Simulation summary

Task: estimate the PBE0-D3(BJ)//ωB97X-D3(BJ) result for the gas-phase ion-pair formation e⁻ + CFBr2I → CFBr2⁺ + I⁻ + e⁻ (remark: not checked against measurements).
Answer: thermochemical threshold energy at 0 K 6.85 eV

Task: estimate the GGA-PBEsol result for TiO2 in its rutile form ((100) film strained 50% of the way to the lattice of IrO2, space group Pnn2, the ideal rutile cell's axes, single domain at 0 K and fixed strain) (remark: the same calculation in r2SCAN+rVV10 missed its lab check; functionals give different space groups; the cell is polar, so this may be a frozen ferroelectric's response; undoped rutile TiO2 comes out much too soft).
Answer: permittivity between fields of ±1 MV/cm (normal to the film) 136, polarization induced by 1 MV/cm (normal to the film) 11.96 μC/cm² and energy density stored at 1 MV/cm (normal to the film) 6.09 J/cm³

Q: What does rev-vdW-DF2 give for the reaction Mo(N(CH3)2)4* → Mo(N(CH3)2)3* + N(CH3)2* on Mo(110) precovered with 4.6 O per nm² (A = 1.75 nm²) (remark: this method missed its lab check on clean surfaces' barriers; the barrier may be too high, as the path starts above the reactants' lowest state; the saddle has no imaginary mode on a rigid slab)?
A: The activation barrier from the adsorbed reactant is 0.36 eV, the energy of the transition state relative to the gas-phase reactant is -3.23 eV and the energy of the transition state less that on the clean surface, both relative to the gas is 0.73 eV.

Q: What does HSE06//r²SCAN+rVV10 give for the removal of one surface atom as SiCl4(g) on 4H-SiC(0001), with one H on each top Si atom, after adsorbing 6.1 HCl per nm² (cell area 0.98 nm²) (remark: not checked against measurements; a rebuilt layer, which a real surface needn't reach; an upper bound; on the hexagonally stacked one of this polytype's two terraces)?
A: The removal energy (at the easiest site found, with any ligands taken from the surface) is 1.02 eV.

Task: estimate the scalar-relativistic r²SCAN result for a pair of neutral Ca and Cs atoms in vacuum (lowest electronic state found, unrestricted calculation).
Answer: expectation value of S² (1.2 Å apart) 3.80, expectation value of S² (1.3 Å apart) 3.76, expectation value of S² (1.4 Å apart) 3.76, expectation value of S² (1.5 Å apart) 0.76, expectation value of S² (1.6 Å apart) 0.76 and expectation value of S² (1.8 Å apart) 0.81

Q: What does GGA-PBEsol give for substitutional W on the Pt site in platinum silicide (PtSi) [Pnma] (remark: the crystal distorts easily, so it may depend on the cell)?
A: The relaxation volume (192-site supercell) is 0.1 Å³, the distance from the defect atom to the nearest Si atom is 2.41 Å, the displacement of the W defect atom from the center of its site is 0.09 Å and the Bader charge of the W defect atom is 0.20 e.

Q: What does HSE06-D3(BJ)//r²SCAN+rVV10 give for the etch step (*O)3SiF + HCOOH(g) → (*O)2SiF(OCHO) + *OH (HCOOH breaking the Si-O back bond) on amorphous SiO2 with 4.1 OH per nm² (at the Si that starts bonded to F at 1.59, O at 1.60, O at 1.61 and O at 1.63 Å, whose 1.63 Å bond breaks, 1.45 nm² cell) (remark: r2SCAN+rVV10 missed its lab check on barriers; one patch of a glass that a learned potential made; one site of one small amorphous model; the reference surface relaxed to a lower form; the surface is metastable, as it has a lower form)?
A: The activation barrier (from the adsorbed state) is 1.28 eV, the transition-state energy (relative to the separated reactants) is 0.46 eV and the reverse barrier is 1.31 eV.

Task: estimate the r²SCAN result for an O interstitial defect next to a F interstitial defect in silicon (Si) (charge +1, C1 but nearly Cs symmetry, atom: the defect's O, with 2 Si as neighbours).
Answer: single-atom (Einstein) wavenumber (stiffest axis, with all other atoms held) 941 cm-1, single-atom (Einstein) wavenumber (middle axis, with all other atoms held) 415 cm-1 and single-atom (Einstein) wavenumber (softest axis, with all other atoms held) 205 cm-1

Task: estimate the r²SCAN+rVV10 result for the reaction In* + TaCl5(g) → [1 Ta in In's place, with 2 Cl adsorbed]* + InCl3(g) at a top In atom (originally bonded to 5 O) on bare bixbyite In2O3(111) surface (cell area 1.78 nm²) (remark: not checked against measurements).
Answer: reaction energy of the conversion -3.98 eV

Task: estimate the r²SCAN with HSE06 band edges result for Pb on Ge's site in GeSi3 [P-4m2] (an ordered alloy, in the growth that favours it most, with chemical potentials relative to the elements of 0 eV for Pb and 0 eV for Ge) (remark: not checked against measurements).
Answer: formation energy with Fermi level at valence band top (charge 0) 1.30 eV and formation energy with Fermi level in mid gap 1.30 eV

Q: What does HSE06 give for vacant N site near the boundary between SiO2 and GaN(1-100) (1.8 Å inside the GaN layer from interface no. 2, 4-fold Ga coordination) (remark: one site in one model; one charge is only metastable; the defect moves or rebonds away from this site; a charge may be bound only by the small cell; this method missed its lab check)?
A: The transition level above valence band of GaN (+3/+2) is -0.72 eV, the transition level below conduction band of GaN (+3/+2) is 3.93 eV, the transition level above valence band of amorphous SiO2 (+3/+2) is 0.55 eV and the transition level below conduction band of amorphous SiO2 (+3/+2) is 6.92 eV.

Q: What does RPBE on rescaled r²SCAN geometries give for a free-standing 0.76 nm thick (10-10) film of WC [P-6m2] (6 atomic layers, unlike faces with the top one C-terminated, 300 K, current along [0001]) (remark: not checked against measurements; a lower magnetic state may have been missed; functionals differ widely on its moments)?
A: The ballistic conductance per width (Fermi level shifted by -0.2 eV) is 8.59 G₀/nm, the ballistic conductance per width (Fermi level shifted by -0.1 eV) is 9.50 G₀/nm, the ballistic conductance per width (Fermi level shifted by +0.1 eV) is 9.99 G₀/nm and the ballistic conductance per width (Fermi level shifted by +0.2 eV) is 9.23 G₀/nm.

Task: estimate the r²SCAN result for La,Mo-codoped polar orthorhombic ZrO2 (Pca2₁) with 6.25% La and 3.12% Mo on the cation sites (cell and ions relaxed to zero stress, single Zr29La2MoO64 SQS cell) (remark: not checked against measurements).
Answer: mean optical permittivity 5.06

Task: estimate the TASK on r²SCAN geometries result for Pb-doped Si (Fd-3m, 3.12 at.% substitutional Pb, 1.5×10²¹ cm⁻³) (neutral dopants arranged periodically, fixed undoped r2SCAN cell, without spin-orbit interaction) (remark: not checked against measurements).
Answer: dopant scattering potential for electrons (rms matrix element times cell volume, between states 1.15 Å⁻¹ apart and 0.13 eV from the band edge) 39 eV Å³

Q: What does r²SCAN-D4//ωB97X-D3(BJ) give for gaseous CoCl2(NH2)⁺ (sextet, cation of: amidodichlorocobalt) (remark: the doublet is spin-contaminated, so the true gap may differ much)?
A: The electronic energy of the doublet relative to the sextet is 0.91 eV.

Q: What does r²SCAN+rVV10 give for single Sn atom on Se-deficient freestanding monolayer 1T-HfSe2, one Se atom removed from the top surface (relaxed adsorption geometry, approach from above)?
A: The Bader charge of Sn is 0.25 e, the shortest Sn-Se distance is 2.86 Å and the shortest Sn-Hf distance is 3.27 Å.